Relaxed structures from a DFT study of the reaction N2H4(g) + C2H5* → N2H3* + C2H6(g) (exchange with a surface group; the molecule's H atom bonds to the surface group's C atom, and the rest of the molecule stays on the surface) at a surface Ga atom on otherwise clean GaN(10-10)

They can include metastable forms and reference structures, such as a clean host or a free molecule. Learned potentials proposed many of the starting structures, and made any amorphous part.

A slab (C2Ga48H26N50), relaxed in r2SCAN+rVV10 with the first 48 atoms held:
126
Lattice="12.7076 0 0 0 10.3482 0 0 0 25" pbc="T T F"
H 0 4.658 6
H 3.177 4.658 6
H 6.354 4.658 6
H 9.531 4.658 6
H 0 9.832 6
H 3.177 9.832 6
H 6.354 9.832 6
H 9.531 9.832 6
H 0 2.281 6.529
H 3.177 2.281 6.529
H 6.354 2.281 6.529
H 9.531 2.281 6.529
H 0 7.455 6.529
H 3.177 7.455 6.529
H 6.354 7.455 6.529
H 9.531 7.455 6.529
Ga 0 0 7.483
Ga 3.177 0 7.483
Ga 6.354 0 7.483
Ga 9.531 0 7.483
N 0 1.949 7.483
N 3.177 1.949 7.483
N 6.354 1.949 7.483
N 9.531 1.949 7.483
Ga 0 5.174 7.483
Ga 3.177 5.174 7.483
Ga 6.354 5.174 7.483
Ga 9.531 5.174 7.483
N 0 7.123 7.483
N 3.177 7.123 7.483
N 6.354 7.123 7.483
N 9.531 7.123 7.483
Ga 1.589 2.587 8.4
Ga 4.765 2.587 8.4
Ga 7.942 2.587 8.4
Ga 11.119 2.587 8.4
N 1.589 4.536 8.4
N 4.765 4.536 8.4
N 7.942 4.536 8.4
N 11.119 4.536 8.4
Ga 1.589 7.761 8.4
Ga 4.765 7.761 8.4
Ga 7.942 7.761 8.4
Ga 11.119 7.761 8.4
N 1.589 9.71 8.4
N 4.765 9.71 8.4
N 7.942 9.71 8.4
N 11.119 9.71 8.4
N 1.588 1.936 10.236
N 4.775 1.927 10.224
N 7.929 1.933 10.209
N 11.126 1.927 10.209
Ga 1.583 5.121 10.248
Ga 4.769 5.132 10.237
Ga 7.941 5.124 10.242
Ga 11.122 5.126 10.248
N 1.587 7.093 10.223
N 4.766 7.099 10.222
N 7.935 7.091 10.216
N 11.126 7.093 10.217
Ga 1.585 10.323 10.248
Ga 4.767 10.318 10.247
Ga 7.936 10.328 10.23
Ga 11.127 10.32 10.233
Ga 3.2 2.567 11.147
Ga 9.526 2.599 11.091
Ga 12.693 2.581 11.145
Ga 9.531 7.736 11.09
Ga -0.001 7.759 11.108
Ga 3.173 7.769 11.095
Ga 6.357 7.767 11.098
N 9.53 9.671 11.123
Ga 6.352 2.568 11.173
N 0 4.521 11.177
N 3.189 4.516 11.161
N 6.344 4.517 11.166
N 9.528 4.539 11.161
N 3.175 9.701 11.165
N 6.364 9.701 11.172
N 12.7 9.699 11.178
N 9.532 1.909 12.873
N 3.199 1.932 13.005
N 6.367 1.938 13.03
N 12.681 1.917 13.049
Ga 3.138 5.122 13.021
Ga 6.421 5.107 13.032
N 3.176 7.072 12.991
N 6.366 7.074 12.998
N 9.529 7.087 12.993
N 12.697 7.08 13.006
Ga 9.532 10.323 12.963
Ga 6.359 0.001 13.081
Ga 9.53 5.115 13.096
Ga 12.679 5.11 13.107
Ga 3.172 10.337 13.083
Ga 12.706 10.325 13.095
Ga 1.596 2.712 13.644
Ga 1.586 7.901 13.623
Ga 4.768 7.913 13.588
Ga 7.947 7.916 13.624
Ga 11.112 7.91 13.629
Ga 7.997 2.66 13.772
Ga 11.046 2.671 13.785
N 1.591 4.518 13.903
N 4.769 4.506 13.858
N 7.947 4.505 13.924
N 11.105 4.507 13.926
N 1.587 9.689 13.902
N 4.77 9.691 13.874
N 7.969 9.719 13.919
N 11.087 9.715 13.923
Ga 4.784 2.527 14.03
H 4.767 4.828 14.826
H 8.443 0.643 15.268
H 10.569 0.647 15.292
N 8.767 1.615 15.507
N 10.24 1.617 15.522
H 2.793 0.997 15.884
C 4.713 2.025 15.941
H 5.281 1.1 16.073
H 2.67 2.724 16.281
C 3.275 1.819 16.424
H 8.424 1.875 16.426
H 10.558 1.877 16.449
H 5.205 2.807 16.533
H 3.218 1.571 17.489

A slab (C2Ga48H26N50), relaxed in r2SCAN+rVV10 with the first 48 atoms held:
126
Lattice="12.7076 0 0 0 10.3482 0 0 0 25" pbc="T T F"
H 0 4.658 6
H 3.177 4.658 6
H 6.354 4.658 6
H 9.531 4.658 6
H 0 9.832 6
H 3.177 9.832 6
H 6.354 9.832 6
H 9.531 9.832 6
H 0 2.281 6.529
H 3.177 2.281 6.529
H 6.354 2.281 6.529
H 9.531 2.281 6.529
H 0 7.455 6.529
H 3.177 7.455 6.529
H 6.354 7.455 6.529
H 9.531 7.455 6.529
Ga 0 0 7.483
Ga 3.177 0 7.483
Ga 6.354 0 7.483
Ga 9.531 0 7.483
N 0 1.949 7.483
N 3.177 1.949 7.483
N 6.354 1.949 7.483
N 9.531 1.949 7.483
Ga 0 5.174 7.483
Ga 3.177 5.174 7.483
Ga 6.354 5.174 7.483
Ga 9.531 5.174 7.483
N 0 7.123 7.483
N 3.177 7.123 7.483
N 6.354 7.123 7.483
N 9.531 7.123 7.483
Ga 1.589 2.587 8.4
Ga 4.765 2.587 8.4
Ga 7.942 2.587 8.4
Ga 11.119 2.587 8.4
N 1.589 4.536 8.4
N 4.765 4.536 8.4
N 7.942 4.536 8.4
N 11.119 4.536 8.4
Ga 1.589 7.761 8.4
Ga 4.765 7.761 8.4
Ga 7.942 7.761 8.4
Ga 11.119 7.761 8.4
N 1.589 9.71 8.4
N 4.765 9.71 8.4
N 7.942 9.71 8.4
N 11.119 9.71 8.4
N 1.589 1.936 10.237
N 4.774 1.926 10.223
N 7.929 1.932 10.207
N 11.126 1.927 10.208
Ga 1.584 5.121 10.248
Ga 4.768 5.132 10.237
Ga 7.941 5.124 10.242
Ga 11.122 5.127 10.248
N 1.588 7.093 10.223
N 4.765 7.099 10.223
N 7.936 7.091 10.216
N 11.126 7.094 10.217
Ga 1.586 10.322 10.248
Ga 4.767 10.317 10.247
Ga 7.936 10.327 10.229
Ga 11.126 10.319 10.233
Ga 3.203 2.566 11.149
Ga 9.526 2.599 11.09
Ga 12.691 2.582 11.142
Ga 9.53 7.736 11.09
Ga -0.001 7.759 11.108
Ga 3.173 7.77 11.097
Ga 6.357 7.766 11.098
N 9.53 9.671 11.123
Ga 6.352 2.568 11.17
N 0 4.522 11.178
N 3.189 4.515 11.163
N 6.344 4.517 11.164
N 9.528 4.538 11.16
N 3.174 9.702 11.168
N 6.364 9.699 11.17
N 12.7 9.698 11.178
N 9.531 1.909 12.872
N 3.201 1.932 13.015
N 6.366 1.938 13.021
N 12.678 1.917 13.045
Ga 3.141 5.122 13.023
Ga 6.421 5.105 13.031
N 3.176 7.072 12.993
N 6.366 7.072 12.998
N 9.528 7.087 12.993
N 12.697 7.08 13.007
Ga 9.53 10.323 12.964
Ga 6.36 0.003 13.077
Ga 9.529 5.114 13.096
Ga 12.677 5.111 13.108
Ga 3.172 10.336 13.091
Ga 12.705 10.324 13.094
Ga 1.592 2.715 13.632
Ga 1.586 7.902 13.625
Ga 4.769 7.913 13.589
Ga 7.946 7.916 13.625
Ga 11.111 7.91 13.629
Ga 7.993 2.658 13.768
Ga 11.044 2.671 13.785
N 1.591 4.517 13.901
N 4.77 4.504 13.86
N 7.946 4.503 13.924
N 11.104 4.507 13.927
N 1.584 9.691 13.904
N 4.773 9.691 13.874
N 7.968 9.719 13.918
N 11.087 9.715 13.923
Ga 4.786 2.525 14.039
H 4.776 4.836 14.824
H 10.561 0.649 15.293
H 8.436 0.652 15.282
N 8.763 1.624 15.509
N 10.236 1.62 15.522
C 4.928 2.017 15.947
H 5.592 1.146 15.98
H 3.963 1.646 16.307
H 8.421 1.901 16.424
H 10.557 1.881 16.448
H 6.371 3.585 16.468
C 5.443 3.141 16.848
H 4.717 3.957 16.923
H 5.631 2.803 17.873

A slab (C2Ga48H26N50), relaxed in r2SCAN+rVV10 with the first 48 atoms held:
126
Lattice="12.7076 0 0 0 10.3482 0 0 0 25" pbc="T T F"
H 0 4.658 6
H 3.177 4.658 6
H 6.354 4.658 6
H 9.531 4.658 6
H 0 9.832 6
H 3.177 9.832 6
H 6.354 9.832 6
H 9.531 9.832 6
H 0 2.281 6.529
H 3.177 2.281 6.529
H 6.354 2.281 6.529
H 9.531 2.281 6.529
H 0 7.455 6.529
H 3.177 7.455 6.529
H 6.354 7.455 6.529
H 9.531 7.455 6.529
Ga 0 0 7.483
Ga 3.177 0 7.483
Ga 6.354 0 7.483
Ga 9.531 0 7.483
N 0 1.949 7.483
N 3.177 1.949 7.483
N 6.354 1.949 7.483
N 9.531 1.949 7.483
Ga 0 5.174 7.483
Ga 3.177 5.174 7.483
Ga 6.354 5.174 7.483
Ga 9.531 5.174 7.483
N 0 7.123 7.483
N 3.177 7.123 7.483
N 6.354 7.123 7.483
N 9.531 7.123 7.483
Ga 1.589 2.587 8.4
Ga 4.765 2.587 8.4
Ga 7.942 2.587 8.4
Ga 11.119 2.587 8.4
N 1.589 4.536 8.4
N 4.765 4.536 8.4
N 7.942 4.536 8.4
N 11.119 4.536 8.4
Ga 1.589 7.761 8.4
Ga 4.765 7.761 8.4
Ga 7.942 7.761 8.4
Ga 11.119 7.761 8.4
N 1.589 9.71 8.4
N 4.765 9.71 8.4
N 7.942 9.71 8.4
N 11.119 9.71 8.4
N 1.59 1.937 10.239
N 4.775 1.927 10.226
N 7.928 1.933 10.209
N 11.126 1.927 10.208
Ga 1.583 5.121 10.247
Ga 4.769 5.132 10.237
Ga 7.941 5.124 10.242
Ga 11.121 5.127 10.248
N 1.587 7.093 10.222
N 4.766 7.099 10.223
N 7.936 7.091 10.215
N 11.126 7.094 10.217
Ga 1.584 10.323 10.247
Ga 4.767 10.318 10.247
Ga 7.937 10.328 10.229
Ga 11.127 10.319 10.233
Ga 9.525 2.599 11.092
Ga 12.691 2.582 11.142
Ga 9.531 7.736 11.09
Ga -0.001 7.759 11.108
Ga 3.172 7.771 11.095
Ga 6.358 7.767 11.097
N 9.53 9.671 11.123
Ga 3.204 2.567 11.153
Ga 6.352 2.567 11.176
N 0 4.522 11.177
N 3.188 4.515 11.16
N 6.345 4.516 11.164
N 9.528 4.538 11.16
N 3.173 9.703 11.164
N 6.365 9.7 11.168
N 12.701 9.699 11.178
N 9.531 1.909 12.874
N 3.206 1.932 13.023
N 6.365 1.936 13.034
N 12.68 1.917 13.045
Ga 3.138 5.124 13.019
Ga 6.421 5.107 13.03
N 3.173 7.074 12.989
N 6.368 7.073 12.995
N 9.529 7.087 12.992
N 12.697 7.081 13.006
Ga 9.532 10.323 12.964
Ga 6.362 0 13.075
Ga 9.53 5.114 13.096
Ga 12.677 5.112 13.107
Ga 3.17 10.336 13.085
Ga 12.706 10.325 13.094
Ga 1.593 2.716 13.633
Ga 1.585 7.904 13.624
Ga 4.769 7.909 13.583
Ga 7.947 7.915 13.624
Ga 11.111 7.911 13.63
Ga 7.996 2.659 13.775
Ga 11.046 2.671 13.784
N 4.768 4.513 13.848
N 1.591 4.518 13.899
N 7.946 4.504 13.924
N 11.104 4.508 13.926
N 1.585 9.693 13.905
N 4.771 9.688 13.858
N 7.97 9.717 13.917
N 11.088 9.716 13.923
Ga 4.79 2.53 14.049
H 4.767 4.837 14.816
H 8.462 0.645 15.271
H 10.584 0.655 15.305
N 8.78 1.616 15.513
N 10.252 1.625 15.523
C 4.904 2.299 16.015
H 6.213 0.553 16.171
H 5.632 3.067 16.314
H 4.536 0.193 16.41
H 8.436 1.864 16.435
H 10.573 1.902 16.445
H 3.949 2.635 16.437
C 5.293 0.95 16.613
H 5.439 1.012 17.697

A slab (Ga48H20N50), relaxed in r2SCAN+rVV10 with the first 48 atoms held:
118
Lattice="12.7076 0 0 0 10.3482 0 0 0 25" pbc="T T F"
H 0 4.658 6
H 3.177 4.658 6
H 6.354 4.658 6
H 9.531 4.658 6
H 0 9.832 6
H 3.177 9.832 6
H 6.354 9.832 6
H 9.531 9.832 6
H 0 2.281 6.529
H 3.177 2.281 6.529
H 6.354 2.281 6.529
H 9.531 2.281 6.529
H 0 7.455 6.529
H 3.177 7.455 6.529
H 6.354 7.455 6.529
H 9.531 7.455 6.529
Ga 0 0 7.483
Ga 3.177 0 7.483
Ga 6.354 0 7.483
Ga 9.531 0 7.483
N 0 1.949 7.483
N 3.177 1.949 7.483
N 6.354 1.949 7.483
N 9.531 1.949 7.483
Ga 0 5.174 7.483
Ga 3.177 5.174 7.483
Ga 6.354 5.174 7.483
Ga 9.531 5.174 7.483
N 0 7.123 7.483
N 3.177 7.123 7.483
N 6.354 7.123 7.483
N 9.531 7.123 7.483
Ga 1.589 2.587 8.4
Ga 4.765 2.587 8.4
Ga 7.942 2.587 8.4
Ga 11.119 2.587 8.4
N 1.589 4.536 8.4
N 4.765 4.536 8.4
N 7.942 4.536 8.4
N 11.119 4.536 8.4
Ga 1.589 7.761 8.4
Ga 4.765 7.761 8.4
Ga 7.942 7.761 8.4
Ga 11.119 7.761 8.4
N 1.589 9.71 8.4
N 4.765 9.71 8.4
N 7.942 9.71 8.4
N 11.119 9.71 8.4
N 1.602 1.935 10.245
N 4.752 1.923 10.196
N 7.958 1.923 10.196
N 11.104 1.933 10.245
Ga 1.586 5.124 10.248
Ga 4.761 5.14 10.229
Ga 7.954 5.129 10.24
N 1.591 7.094 10.225
N 4.755 7.098 10.217
N 7.95 7.092 10.217
N 11.118 7.094 10.222
Ga 1.586 10.317 10.248
Ga 4.765 10.315 10.236
Ga 7.951 10.315 10.237
Ga 11.113 5.122 10.256
Ga 11.114 10.316 10.251
Ga 6.358 2.582 11.061
Ga 12.703 2.584 11.125
N 6.341 4.528 11.138
Ga 3.173 7.774 11.102
Ga 6.357 7.752 11.082
Ga 9.533 7.762 11.114
Ga 12.704 7.761 11.108
N 6.355 9.673 11.124
Ga 3.213 2.568 11.16
Ga 9.493 2.577 11.176
N 0.004 4.522 11.174
N 3.192 4.514 11.173
N 9.524 4.516 11.177
N 0 9.698 11.168
N 3.179 9.708 11.171
N 9.528 9.701 11.176
N 6.359 1.892 12.802
N -0.001 1.912 13.023
Ga 3.144 5.127 13.032
Ga 6.42 5.13 12.999
N 0.001 7.076 13.002
N 3.186 7.076 13.004
N 6.347 7.077 12.98
N 9.525 7.065 13
Ga 6.371 10.325 12.999
N 3.245 1.935 13.086
N 9.458 1.923 13.091
Ga 9.5 5.1 13.109
Ga 12.698 5.125 13.1
Ga 3.177 10.332 13.093
Ga 9.521 10.328 13.109
Ga 12.703 10.311 13.095
Ga 1.586 7.903 13.632
Ga 4.774 7.932 13.599
Ga 7.942 7.897 13.626
Ga 11.111 7.894 13.634
Ga 1.607 2.716 13.659
Ga 11.085 2.713 13.665
Ga 4.935 2.541 13.896
Ga 7.776 2.652 13.895
N 1.598 4.518 13.905
N 4.78 4.487 13.867
N 7.913 4.511 13.913
N 11.112 4.511 13.9
N 1.594 9.693 13.892
N 4.786 9.719 13.88
N 7.922 9.689 13.893
N 11.114 9.685 13.896
H 4.804 4.812 14.834
N 6.288 2.257 15.405
H 5.544 0.409 15.722
H 7.121 0.503 15.928
H 6.289 2.99 16.11
N 6.259 0.996 16.153
